{"formula": "Cl-terminated Si(100)-(2×1) (one Cl per dimer atom)", "case": "surface Si atom (bonded to Cl and 2 Si, and to C of the adsorbate; 1.8 Å below the adsorbate-free surface's top heavy atom) beside reacted CF3COOH (inserted into a surface Si-Si bond), coverage 0.85 per nm²", "xc": "HSE06 ΔSCF on r2SCAN+rVV10 geometries", "remark": "other products may be lower", "core-level Si 2p3/2 binding energy (from the vacuum level of the adsorbate-free surface, calibrated to one measured line) [eV]": 106.21, "core-level Si 2p3/2 binding-energy shift (relative to the substrate's own line) [eV]": 1.14}
{"formula": "nitrogen substituted on the oxygen site at the 180° domain wall on (100) in ferroelectric Pca2_1 ZrO2", "case": "with the tetragonal pattern kept and the polar layers in register, charge -1, defect at (0.25, 0.75, 0.25) of the non-polar parent's cell, 3-fold O site, one defect per 51 Å² of wall, wall moving with oxygen staying in its cation tetrahedron", "xc": "r2SCAN+rVV10", "remark": "not checked against measurements; the fixed cell favours places midway through a step; depends on the cell's width; uncorrected for its images' field, which can attract the wall", "barrier for the wall to step through the defect (easier direction) [eV]": 0.066, "barrier for the wall to step through the defect (harder direction) [eV]": 0.201, "highest overall climb for the wall to pass the defect (easier direction) [eV]": 0.275, "highest overall climb for the wall to pass the defect (harder direction) [eV]": 0.285}